DFT results

SnPtS4 (P3m1), +1.6% biaxial strain in the (0001) plane
functional: GW (G₀W₀@LDA)
computed lowest direct bandgap: 1.976 eV